DFT results

We ran r²SCAN on Y4RuAl (C2/c) and found that its electrons per atom (filled shells, Y 4d) is 2.0, its band centre from the Fermi level (filled shells, Y 4d) is -1.52 eV, its electrons per atom (filled shells, Ru 4d) is 7.5, its band centre from the Fermi level (filled shells, Ru 4d) is -2.12 eV, its electrons per atom (filled shells, Al 3p) is 2.6 and its band centre from the Fermi level (filled shells, Al 3p) is -1.45 eV.
When Ge1 In1 Te3 (#148) is calculated with r2SCAN+rVV10, the electrons per atom (filled shells, In 5s) is 1.1, the band centre from the valence band top (filled shells, In 5s) is -5.48 eV, the electrons per atom (filled shells, In 5p) is 1.8, the electrons per atom (filled shells, Ge 4s) is 1.4, the band centre from the valence band top (filled shells, Ge 4s) is -9.09 eV and the electrons per atom (filled shells, Ge 4p) is 2.5.
When Hf8CN4 (R-3m) is calculated with r²SCAN, the electrons per atom (filled shells, Hf 5d) is 2.7, the band centre from the Fermi level (filled shells, Hf 5d) is -3.00 eV, the electrons per atom (filled shells, C 2p) is 3.4, the band centre from the Fermi level (filled shells, C 2p) is -3.79 eV, the electrons per atom (filled shells, N 2p) is 4.0 and the band centre from the Fermi level (filled shells, N 2p) is -5.72 eV.
We ran r²SCAN on F1 La1 Se1 (#187) and found that its electrons per atom (filled shells, F 2p) is 5.4 and its band centre from the valence band top (filled shells, F 2p) is -5.37 eV.
When C₈H₃ClN₄S₄ (#14) is calculated with r2SCAN+rVV10, the electrons per atom (filled shells, S 3p) is 3.7, the band centre from the valence band top (filled shells, S 3p) is -5.19 eV, the electrons per atom (filled shells, Cl 3p) is 5.0 and the band centre from the valence band top (filled shells, Cl 3p) is -5.15 eV.
When Ca6 O8 Ru1 (#225) is calculated with r²SCAN, the electrons per atom (filled shells, Ru 4d) is 6.0, the band centre from the valence band top (filled shells, Ru 4d) is -3.90 eV, the electrons per atom (filled shells, O 2p) is 5.3 and the band centre from the valence band top (filled shells, O 2p) is -3.67 eV.
We ran r2SCAN+rVV10 on C₁₄H₁₃BClF₂N₃O (#2) and found that its electrons per atom (filled shells, C 2p) is 2.6, its band centre from the valence band top (filled shells, C 2p) is -5.87 eV, its electrons per atom (filled shells, H 1s) is 0.7, its band centre from the valence band top (filled shells, H 1s) is -6.38 eV, its electrons per atom (filled shells, B 2p) is 0.9 and its band centre from the valence band top (filled shells, B 2p) is -8.15 eV.
We ran r2SCAN+rVV10 on Ag1 Sc5 Te8 (#216) and found that its electrons per atom (filled shells, Ag 4d) is 9.9, its band centre from the valence band top (filled shells, Ag 4d) is -3.69 eV, its electrons per atom (filled shells, Sc 3d) is 1.6, its band centre from the valence band top (filled shells, Sc 3d) is -2.06 eV, its electrons per atom (filled shells, Te 5s) is 1.8 and its band centre from the valence band top (filled shells, Te 5s) is -10.60 eV.
When Cu1 Ga1 Pt1 (#156) is calculated with r²SCAN, the electrons per atom (filled shells, Ga 4p) is 2.4 and the band centre from the Fermi level (filled shells, Ga 4p) is -4.71 eV.
We ran r²SCAN on As1 Cu2 Pd3 (#65) and found that its electrons per atom (filled shells, As 4p) is 3.4 and its band centre from the Fermi level (filled shells, As 4p) is -4.85 eV.
We ran r²SCAN on Pt4 Rh2 Sb1 (#12) and found that its electrons per atom (filled shells, Sb 5p) is 3.1 and its band centre from the Fermi level (filled shells, Sb 5p) is -5.47 eV.
When La1 Ru1 Y1 (#14) is calculated with r²SCAN, the electrons per atom (filled shells, Ru 4d) is 7.5 and the band centre from the Fermi level (filled shells, Ru 4d) is -2.04 eV.